{"compound": "amorphous InGaZnO4", "system": "O atom (bonded to 2 In and 2 Ga; 3.41 Å from the defect) at an O vacancy (charge 0; the missing O was bonded to 3 In and 1 Zn; nearest metals In at 1.5 Å, In at 2.0 Å, In at 2.4 Å, Zn at 2.5 Å and Zn at 3.1 Å)", "method": "LAK on r2SCAN geometries", "remark": "such values missed their lab check; a learned potential made the glass", "nuclear quadrupole coupling constant C_Q of ¹⁷O [MHz]": 2.31}